DFT results

crystal & symmetry & functional & reciprocal screening length [Å⁻¹] \\
\hline
MgCd3S4 & Pmn2_1 & a fit to the RPA's screening (on r²SCAN's bands) & 1.22 \\